DFT results

[PBE0-D3(BJ)] the gas-phase reaction InMe2(NHMe) → InMe2 + NHMe: In-L bond length in the reactant (L = leaving ligand, bound through N) = 2.027 Å, total Wiberg-Mayer bond order to the leaving ligand = 0.96, relaxed force constant (1/compliance constant) of the scissile bond = 281 N/m, Bader fragment charge of the leaving ligand before dissociation = -0.57 e, electronic dissociation energy to frozen fragments = 297 kJ mol⁻¹
[PBE0-D3(BJ)] gas-phase reaction InMe2(NC4H8) → InMe2 + NC4H8, NC4H8: pyrrolidino: In-L bond length in the reactant (L = leaving ligand, bound through N) = 2.031 Å, total Wiberg-Mayer bond order to the leaving ligand = 0.93, relaxed force constant (1/compliance constant) of the scissile bond = 274 N/m, Bader fragment charge of the leaving ligand before dissociation = -0.56 e, electronic dissociation energy to frozen fragments = 276 kJ mol⁻¹
[PBE0-D3(BJ)] gas-phase reaction In(triaz) → In + triaz, triaz: 1,3-diisopropyltriazenido: In-L bond length in the reactant (L = leaving ligand, bound through N) = 2.354 Å, total Wiberg-Mayer bond order to the leaving ligand = 0.95, Bader fragment charge of the leaving ligand before dissociation = -0.66 e, electronic dissociation energy to frozen fragments = 336 kJ mol⁻¹
[PBE0-D3(BJ)] the gas-phase reaction InF3(NCMe) → InF3 + MeCN, NCMe: acetonitrile: In-L bond length in the reactant (L = leaving ligand, bound through N) = 2.263 Å, total Wiberg-Mayer bond order to the leaving ligand = 0.38, relaxed force constant (1/compliance constant) of the scissile bond = 91 N/m, Bader fragment charge of the leaving ligand before dissociation = 0.11 e, electronic dissociation energy to frozen fragments = 123 kJ mol⁻¹